At the DD-r2SCANH with spin-orbit coupling level, cubic Sr$_{2}$HfSiO$_{6}$ (space group Fm$\bar{3}$m) shows a DD-r2SCANH minimum direct gap minus fundamental gap of 0.00 eV.